According to HSE06 + SOC, In0.25Ga0.75As/In0.4375Al0.0625Ga0.5As0.875Sb0.125 on In0.625Ga0.375As(001) has a band offset CBM(second layer) − CBM(first layer) of 0.0267 eV, a band offset VBM(first layer) − VBM(second layer) of -0.00849 eV, a calculated Eg(first layer) of 0.514 eV and a calculated Eg(second layer) of 0.532 eV.